DFT results

When hole transport in Ba<sub>3</sub>SnP<sub>3</sub> (P2<sub>1</sub>/c, no. 14) is calculated with HSE06 + SOC, the peak relaxation-time-normalized power factor at 300 K is 7.8 ×10¹⁰ W/(m K² s), the peak relaxation-time-normalized power factor at 600 K is 17 ×10¹⁰ W/(m K² s) and the peak relaxation-time-normalized power factor at 900 K is 22 ×10¹⁰ W/(m K² s).
We ran r2SCAN + SOC on RhIn<sub>3</sub> (P4<sub>2</sub>/mnm, no. 136) (remark: The undoped crystal's own electrons and holes change the coefficient by 10 μV/K or more up to 10²¹ per cm³ at 300 K, up to 10²¹ at 600 K and up to 10²¹ at 900 K, and the second set's often at heavier doping and lower temperature too. Those values, of which some even have their sign reversed, hang on the overlap, and on giving electrons and holes the same relaxation time. HSE06 gives these bands no gap) and found that its intrinsic a-axis conductivity per unit relaxation time (σ<sub>a</sub>/τ) at T = 300 K is 110 ×10¹⁸ per Ω m s, its intrinsic a-axis conductivity per unit relaxation time (σ<sub>a</sub>/τ) at T = 600 K is 110 ×10¹⁸ per Ω m s, its intrinsic a-axis conductivity per unit relaxation time (σ<sub>a</sub>/τ) at T = 900 K is 110 ×10¹⁸ per Ω m s, its relaxation-time-normalized electrical conductivity of the undoped crystal parallel to the c axis at 300 K is 160 ×10¹⁸ per Ω m s, its relaxation-time-normalized electrical conductivity of the undoped crystal parallel to the c axis at 600 K is 160 ×10¹⁸ per Ω m s and its relaxation-time-normalized electrical conductivity of the undoped crystal parallel to the c axis at 900 K is 160 ×10¹⁸ per Ω m s.
We ran r2SCAN+U and HSE06 on Sr<sub>2</sub>CoRuO<sub>6</sub> (C2/m, no. 12) and found that its total (electronic + ionic) dielectric constant is 35.
When wurtzite gallium monophosphide is calculated with DFT (r2SCAN), the Frohlich mass (hole) is 0.50 m₀ and the Frohlich mass (electron) is 0.22 m₀.
When CdInAsS (R3m, no. 160) (temp. 600 K) is calculated with r2SCAN+rVV10, the lattice heat conductivity is 4.8 W/m-K, the lattice thermal conductivity κ<sub>l</sub> in the absence of isotopic disorder is 4.9 W/m-K, the κ<sub>lat</sub> (grain size 100 nm) is 2.8 W/m-K, the lattice component of thermal diffusivity is 3.2 mm²/s, the C<sub>V</sub> per unit volume is 1.53 MJ/(m³ K) and the C<sub>v</sub>-weighted anharmonic phonon linewidth as % of frequency is 2.8.
When La<sub>3</sub>BiO<sub>3</sub> (C2/m, no. 12) is calculated with DFT (r2SCAN), the vibrational contribution to the free energy at 50 K is 36 meV/atom, the vibrational contribution to the free energy at 100 K is 32 meV/atom, the vibrational contribution to the free energy at 200 K is 12 meV/atom, the vibrational contribution to the free energy at 298 K is -17 meV/atom, the vibrational contribution to the free energy at 600 K is -149 meV/atom and the vibrational contribution to the free energy at 1000 K is -382 meV/atom.
We ran DFT (r2SCAN) on InGaS<sub>3</sub> (P6<sub>1</sub>, no. 169) (temp. 600 K) and found that its upper cut-off frequency enclosing 50% of the integrated spectral thermal conductivity κ(ω) for 100 nm grains is 33 cm⁻¹ and its upper cut-off frequency enclosing 90% of the integrated spectral thermal conductivity κ(ω) for 100 nm grains is 68 cm⁻¹.
We ran DFT (r2SCAN) on dilead trioxide (P2<sub>1</sub>/c, no. 14) and found that its frequency of the most intense Raman mode is 527 cm⁻¹, its percentage of the total Raman spectral area in the strongest line is 33, its scattering efficiency per unit path length and solid angle of the strongest Raman peak is 3200 ×10⁻⁹ per cm per sr, its Raman efficiency (total) is 9900 ×10⁻⁹ per cm per sr and its ⟨ε<sub>∞</sub>⟩ is 6.52.
We ran r2SCAN+rVV10 on K<sub>4</sub>(CO<sub>3</sub>)<sub>2</sub>·3H<sub>2</sub>O (C2/c, no. 15) and found that its vibrational contribution to the free energy at 50 K is 146 meV/atom, its vibrational contribution to the free energy at 100 K is 144 meV/atom, its vibrational contribution to the free energy at 200 K is 134 meV/atom, its vibrational contribution to the free energy at 298 K is 117 meV/atom, its vibrational contribution to the free energy at 600 K is 38 meV/atom and its vibrational contribution to the free energy at 1000 K is -111 meV/atom.
When Y<sub>2</sub>MgCrO<sub>6</sub> (P-1, no. 2) is calculated with r2SCAN+U (remark: has imaginary modes), the largest imaginary phonon frequency is -137 cm⁻¹, the upper limit of the phonon spectrum is 746 cm⁻¹ and the frequency of the uppermost LO branch as q → 0 is 736 cm⁻¹.
We ran HSE06 + SOC on hole transport in SnV<sub>4</sub>O<sub>12</sub> (C2, no. 5) (remark: The holes are so heavy that they may hop rather than move in bands, which the calculation assumes) and found that its S at carrier concentration 1e+18 cm⁻³ and T = 600 K is 796 μV/K, its S at carrier concentration 1e+19 cm⁻³ and T = 600 K is 598 μV/K, its S at carrier concentration 1e+20 cm⁻³ and T = 600 K is 400 μV/K and its S at carrier concentration 1e+21 cm⁻³ and T = 600 K is 203 μV/K.
When GeSb2Te4 (R3m) is calculated with r2SCAN+rVV10, the √⟨u²⟩ per Cartesian component for Ge at 0 K is 0.050 Å, the √⟨u²⟩ per Cartesian component for Sb at 0 K is 0.045 Å and the √⟨u²⟩ per Cartesian component for Te at 0 K is 0.042 Å.
We ran r2SCAN+U and HSE06 on o-lithium manganese dioxide and found that its wavenumber of the most intense infrared band is 492 cm⁻¹, its infrared intensity I<sub>IR</sub> of the strongest IR-active phonon is 1259 km/mol, its IR intensity summed over all modes is 2885 km/mol and its frequency of the highest polar LO mode is 769 cm⁻¹.
We ran DFT (r2SCAN) on AgHgPS4 (Pc) and found that its ε<sub>inf</sub> is 6.60, its ionic contribution to the dielectric constant is 6.58, its refr. index is 2.57, its optical anisotropy Δn is 0.083, its normal-incidence reflectivity from ε<sub>∞</sub> is 0.193 and its high-frequency polarizability α<sub>∞</sub> is 24.3 Å³ per formula unit.
We ran DFT (r2SCAN) on Cr5Ge3 (I4/mcm) (remark: without LO-TO splitting) and found that its highest phonon wavenumber at q = 0 (without LO–TO splitting) is 273 cm⁻¹.
When Y4MnOSe6 (P63mc) is calculated with r2SCAN and PBEsol+U, the wavenumber of the most intense infrared band is 391 cm⁻¹, the infrared intensity I<sub>IR</sub> of the strongest IR-active phonon is 1535 km/mol, the IR intensity summed over all modes is 6289 km/mol and the frequency of the highest polar LO mode is 424 cm⁻¹.